Simulation summary

Task: estimate the DFT-r2SCAN result for Pb on C's site in C (Fd-3m).
Answer: nearest-neighbour Pb–C distance, charge state +1 1.91 Å, Pb displacement from the ideal lattice site, charge state +1 0.02 Å, nearest-neighbour Pb–C distance, charge state 0 1.91 Å and Pb displacement from the ideal lattice site, charge state 0 0.01 Å